zircon-type ZrSiO4, complex of N at the O position and Y at the Zr position, defect charge 0, total spin 1, approximate point group Cs by DFT-HSE06 => total spin population on the N atoms 1.70 electrons, total spin population on the O atoms 0.31 electrons, total spin population on the Si atoms 0.00 electrons, total spin population on the Y atoms 0.01 electrons, total spin population on the Zr atoms -0.02 electrons
monoclinic zirconium(IV) oxide, complex of N at the O position and Ti at the Zr position, +2 charge state, spin-1/2, at the O site with 3 Zr neighbors at an average distance of 2.09 Å, near-C1 symmetry by r²SCAN on HSE06 geometries => total spin population on the N atoms 0.77 electrons, total spin population on the O atoms 0.25 electrons, total spin population on the Ti atoms -0.04 electrons, total spin population on the Zr atoms 0.02 electrons
beta-Si3N4 [P63/m], Re on Si's site, charge 0, spin 1/2, about Cs symmetry by DD-PBE0 on HSE06 geometries => total spin population on the N atoms 0.25 electrons, total spin population on the Re atoms 0.71 electrons, total spin population on the Si atoms 0.04 electrons